Calculated properties

With PBE, we obtain for ThCu2(10-11) surface (P6/mmm) an E_surf of 1.18 J/m^2.
Calculations on the (101) surface of Ta2Si (I4/mcm) with r2SCAN yield an E_surf of 2.78 J/m^2.
With optB86b-vdW, we obtain for Cu2CdI4(001) surface (I222) an E_surf of 0.12 J/m^2.
Calculations on LaNiGe(001) surface (P4/nmm) (treated as non-magnetic) with r2SCAN yield an E_surf of 0.44 J/m^2.
Calculations on Pt3Cd(110) surface (Cmmm) with PBE yield an E_surf of 1.17 J/m^2.
Calculations on the (100) surface of K2Mg2(SO4)3 (P213) with r2SCAN yield an E_surf of 0.73 J/m^2.
Calculations on the (110) surface of LaIrP (I41md) with PBE yield an E_surf of 1.02 J/m^2.
With r2SCAN, we obtain for CaAgSi(101) surface (Pnma) an E_surf of 0.75 J/m^2.
With r2SCAN, we obtain for the (001) surface of BaNiSi (Pnma) (no spin) an E_surf of 0.60 J/m^2.
With r2SCAN, we obtain for ScTi10As12(11-22) surface (P31m) an E_surf of 1.12 J/m^2.
Calculations on the (211) surface of Nb4PtSiSb2 (I4/mcm) with r2SCAN yield an E_surf of 1.30 J/m^2.
With r²SCAN+rVV10, we obtain for hexagonal antiperovskite Ba3BiN(11-21) surface (remark: may be polar) an E_surf of 0.67 J/m^2.
Calculations on Hf9Pb3C7(0001) surface (P3m1) with r²SCAN+rVV10 yield an E_surf of 0.24 J/m^2.
Calculations on RePd(10-11) surface (P-6m2) with r²SCAN+rVV10 yield an E_surf of 2.98 J/m^2.
With r2SCAN, we obtain for CaAu12Pb3Bi2(100) surface (Imm2) an E_surf of 0.64 J/m^2.
Calculations on CsPt4P3(100) surface (P4/mmm) with r²SCAN+rVV10 yield an E_surf of 0.76 J/m^2.
With r2SCAN, we obtain for YTa6Ru3(001) surface (P4/mmm) (terminated at a different atomic plane) an E_surf of 1.97 J/m^2.
With r²SCAN+rVV10, we obtain for the (111) surface of YbAuBi (F-43m) an E_surf of 1.03 J/m^2.
Calculations on the (105) surface of CaRh2P2 (I4/mmm) with r2SCAN yield an E_surf of 0.96 J/m^2.
With PBE, we obtain for BaLa2Au3Ge3(0001) surface (P3m1) an E_surf of 0.71 J/m^2.
Calculations on RhPtGe(112) surface (Pnma) with r2SCAN yield an E_surf of 1.49 J/m^2.
Experiment gives Nb (Im-3m) a mean surface energy of 2.1 J/m² (high temperature, near melting point). Calculations on the (321) surface of Nb (Im-3m) with PBE yield an E_surf of 2.28 J/m^2.
Calculations on LuHSe(001) surface (P4/nmm) with r²SCAN+rVV10 yield an E_surf of 0.37 J/m^2.
Experimentally, Al (Fm-3m) has a mean surface energy of 0.98 J/m² (crystal-vapor). With r2SCAN, we obtain for hexagonal close-packed Al(20-21) surface an E_surf of 0.93 J/m^2.